Calculated properties

Q: What does r2SCAN give for CaRh₅Sb₂ [Immm]?
A: The minimum Rh–Sb interatomic distance is 2.53 Å and the minimum Ca–Sb interatomic distance is 3.26 Å.

Task: estimate the r²SCAN+U result for KVPO₄·H₂O [Pmn2₁].
Answer: minimum H–O interatomic distance 0.98 Å, minimum P–O interatomic distance 1.52 Å, minimum V–O interatomic distance 2.10 Å and minimum K–O interatomic distance 2.66 Å

Q: What does r2SCAN give for BaY(PO4)2 [C2/m]?
A: The minimum P–O interatomic distance is 1.52 Å, the minimum Y–O interatomic distance is 2.23 Å and the minimum Ba–O interatomic distance is 2.83 Å.

Task: estimate the r²SCAN+U result for RbNaCu₂F₆ [Pmmm].
Answer: minimum Cu–F interatomic distance 1.91 Å, minimum Na–F interatomic distance 2.59 Å and minimum Rb–F interatomic distance 2.89 Å